crystal  space group  case  method  remark  specific surface energy [J m-2]  experiment
Sc2AuGa3  P3m1, No. 156  (11-20) face, t_film = 6.5 Å  DFT-HSE06  doubtful: it includes the strain energy of another functional's geometry  1.45  -
cubic HgF2  -  (110) face, t_film = 15.7 Å  DFT-HSE06  -  0.40  -
Al2O3  C2/c  (010) surface, 5.7 Å film  PET-MAD-S 1.6+D3(BJ) (machine-learned potential)  -  1.96  Al2O3 (phase not stated): mean surface energy 0.9 J/m²
Rh8Sn  I4/mmm, No. 139  (001) face, t_film = 3.8 Å  DFT-PBEsol  -  2.42  -
RbZnI3  C2/m, No. 12  (001) face, t_film = 17.5 Å  DFT-HSE06  -  0.03  -
Cd5S3Te2  R3m, No. 160  (11-20) face, t_film = 8.6 Å  DFT-PBEsol  -  0.26  -
In2Ga2AlAs5  I-4m2  (100) surface, 6.2 Å film  PET-OMAD-S (machine-learned potential)  -  0.64  -
YHfPt4Ga2  P-6m2, No. 187  (11-20) face, t_film = 8.6 Å  PET-OMat-S (machine-learned potential)  -  1.36  -
MgHg3ZnTe5  R3m, No. 160  (11-20) face, t_film = 4.5 Å  WC  doubtful: it includes the strain energy of another functional's geometry  0.24  -
Ni3Cu2Al  P-3m1, No. 164  (0001) face, t_film = 6.2 Å  r²SCAN+rVV10  -  2.39  -
HfPtNiIn  F-43m, No. 216  (110) face, t_film = 9.0 Å  MACE-MPA-0 (machine-learned potential)  -  1.16  -
Hf5In  P-62m  (10-10) surface, 14.1 Å film  r²SCAN+D3(BJ)  doubtful: it includes the strain energy of another functional's geometry  2.50  -
YGaN2  P3m1, No. 156  (11-20) face, t_film = 3.5 Å  TM  -  1.03  -
Np2Ni2In  P4/mbm, No. 127  (100) face, t_film = 10.5 Å  LDA+SOC  not the ground state; doubtful: it includes the strain energy of another functional's geometry  1.87  -
Ni8Sb  I4/mmm, No. 139  (110) face, t_film = 10.6 Å  DFT-HSE06  doubtful: it includes the strain energy of another functional's geometry  1.80  -
Au2CuSn3  C2/m, No. 12  (100) face, t_film = 19.5 Å  r²SCAN+SOC  doubtful: it includes the strain energy of another functional's geometry  0.87  -
PtCu2Al  C2/m, No. 12  (010) face, t_film = 4.2 Å  DFT-r2SCAN  -  2.02  -
SrPdF6  R-3m, No. 166  (11-20) face, t_film = 14.5 Å  DFT-PBEsol  -  0.17  -
Ca6Mg2O  Fm-3m, No. 225  (111) face, t_film = 17.5 Å  HISS  doubtful: it includes the strain energy of another functional's geometry  0.63  -
Li2TaO3  C2/m  (010) surface, 8.8 Å film  DFT-PBEsol  -  1.84  -
Mg7InSn2  I4/mmm, No. 139  (100) face, t_film = 4.8 Å  MS-B86bl  doubtful: it includes the strain energy of another functional's geometry  0.60  -
MgYNi2Ga2  P-3m1, No. 164  (10-10) face, t_film = 10.8 Å  SevenNet-l3i5 (machine-learned potential)  -  1.28  -
ScS  P63/mmc  (11-20) surface, 5.4 Å film  DFT-HSE06  doubtful: it includes the strain energy of another functional's geometry  1.09  -
PbSO3  P2_1/m, No. 11  (010) face, t_film = 8.0 Å  MACE-MPA-0 (machine-learned potential)  -  0.26  -